Simulation summary

[RPBE] silicon interfacial diffusion at the coincidence-lattice interface of Mo(110) against Ta-terminated WC-type TaN(0001), coincidence-site match of 15:14 surface cells, θ = 0.4°, TaN strain 1.4%, -0.7% (remark: the same calculation in r2SCAN missed its lab check; an idealized interface; may depend on the cell's width): change in diffusion activation energy from bulk to boundary (direction of lowest activation energy) = -0.04 eV, difference between grain-boundary and bulk activation energies plus segregation energy (lowest-barrier direction) = -0.40 eV